Task: estimate the rev-vdW-DF2 result for tellurium replacing phosphorus in CdHgPCl [Pmm2, orthorhombic] (12.5% Te doping).
Answer: cell length a 4.530 Å, b 4.613 Å, cell parameter along the c axis 5.528 Å, mean distance between the dopant and its 4 nearest neighbours 2.827 Å and relative change in mean atomic volume 2.554 %

Q: What does r2SCAN give for CsTaTe3 [P63/mmc]?
A: The DOS near EF (about ±0.4 eV) is 0.357 states/eV per atom.

Q: What does r²SCAN+D3(BJ) give for neutral antisite boron on the aluminum sublattice (site 3 of 3) in B2Al3P4As [R3m, rhombohedral] (calculated in a cell of 40 atoms)?
A: The computed largest eigenvalue gap in the neighborhood of the Fermi level is 0.479 eV and the computed energy of the lowest unoccupied state relative to the highest occupied state is 0.479 eV.

Q: What does WC give for a (110)-oriented GeCSi4 surface [P-1, triclinic] (13.8 Å thick film)?
A: The ionisation energy is 4.85 eV.

Q: What does PBE give for BaSrCa4F12 [C2/m, monoclinic]?
A: The Hill shear modulus is 30.02 GPa, the VRH Young's modulus is 78.73 GPa, the highest zone-center phonon frequency of the computed cell is 348.0 cm^-1 and the mixing energy relative to BaCa2F6 and SrCa2F6 in the Immm structure is 1.973 meV/atom.

Q: What does PBE give for a (110)-oriented rock salt zirconium nitride surface [Fm-3m, cubic] (14.5 Å thick film)?
A: The work function is 2.71 eV.
In experiments on ZrN (Fm-3m), the work function is 3.9 eV.

Q: What does MACE-MPA-0+D3(BJ) (machine-learned potential) give for a 2D sheet of Bi2Sb2Se3Te3 [Cm, monoclinic] (2 monolayers)?
A: The energy of cleavage is 0.44 J/m2.

Task: estimate the LDA result for the (0001) facet of lonsdaleite (carbon) (10.4-Å-thick slab passivated with hydrogen).
Answer: ionisation energy 3.45 eV

Q: What does PBE give for tin replacing indium (4-fold site) in InAlO3 [Cm, monoclinic] (25% Sn doping) (remark: doubtful)?
A: The total spin moment ms of the cell is 0.362 Bohr magnetons and the largest on-site spin moment is 0.105 Bohr magnetons.

Q: What does HSE06@PBE give for Ga4Se3S [P3m1, trigonal]?
A: The computed largest eigenvalue gap in the neighborhood of the Fermi level is 1.716 eV and the computed energy of the lowest unoccupied state relative to the highest occupied state is 1.716 eV.

Q: What does PET-OMat-S+D3(BJ) (machine-learned potential) give for antimony replacing selenium (site 3 of 4) in Hf2ZrS2Se4 [P3m1, trigonal] (substitution level 1/16)?
A: The substitution energy E_sub is 2.51 eV.

Q: What does SevenNet-0 (machine-learned potential) give for neutral antisite selenium on the antimony sublattice in a sheet of BiSbSeTe2 (20-atom host supercell, chemical potentials taken from the elemental phases)?
A: The formation energy E_f is 0.72 eV.